r2SCAN + T-matrix and Boltzmann transport run on sphalerite ZnTe, substitutional Ga impurity at the Zn site, charge state +1, free-carrier scattering neglected, defect concentration 1 × 10²⁰ cm⁻³ (remark: this method missed its lab check on dopants that give free carriers; the defect's scattering is probably a little low) finished: loss of lattice thermal conductivity (LTC) at 300 K = 5.3 %, additional thermal resistivity at 300 K = 3.1 m K/kW
r2SCAN + T-matrix and Boltzmann transport run on 3C-SiC, Co interstitial, charge state +1, 2 unpaired electrons, free-carrier scattering neglected, defect concentration 1 × 10²⁰ cm⁻³ (remark: this method missed its lab check on dopants that give free carriers; the defect's scattering is probably a little low; leaves out scattering by the defect's spin or reorientation; may not be converged in the phonon mesh) finished: loss of lattice thermal conductivity (LTC) at 300 K = 59 %, additional thermal resistivity at 300 K = 2.9 m K/kW
r2SCAN + T-matrix and Boltzmann transport run on wurtzite ZnO (P63mc), Ce on Zn's site, charge +2, no free-carrier scattering, 1e20 defects/cm³, averaged over directions (remark: this method missed its lab check on dopants that give free carriers; the defect's scattering is probably a little low) finished: loss of lattice thermal conductivity (LTC) at 300 K = 53 %, additional thermal resistivity at 300 K = 24 m K/kW
PBEsol (partly with r2SCAN force constants) + T-matrix and Boltzmann transport run on alpha-Al₂O₃ (R-3c), Cu interstitial, 1×10²⁰ defects per cm³ in the +2 charge state, 1 unpaired spin each, without phonon-carrier scattering, isotropic average (remark: the same calculation in r2SCAN missed its lab check on dopants that give free carriers; the defect's scattering is probably a little low; leaves out scattering by the defect's spin or reorientation; sensitive to a small gap between the defect's levels) finished: loss of lattice thermal conductivity (LTC) at 300 K = 31 %, additional thermal resistivity at 300 K = 12 m K/kW